PBEsol run on Na2AgRhCl6 in #146 finished: computed band gap = 1.79 eV
LDA+SOC run on Zr3S4Te2 in #164 finished: computed band gap = 0.00 eV
PBEsol run on Na2ScInI4Br2 in #2 finished: volume = 36.0 Å³/atom
HISS+SOC run on BaSrMgAs2 in #36, at a pressure of 2 GPa finished: computed band gap = 1.61 eV
MACE-MPA-0 (machine-learned potential) run on Zr2MoAu in #225 finished: volume = 18.9 Å³/atom
r2SCAN+rVV10 run on Pb3Mg2Se2Te3 in #44 finished: volume = 29.0 Å³/atom
rVV10 run on AlBN2 in #6, [100] axis strained by +2%, remaining dimensions unchanged finished: lowest optical phonon at the zone centre (negative if imaginary) = 277.4 cm⁻¹
SCAN run on BaAg2Ga in R-3m finished: volume = 26.1 Å³/atom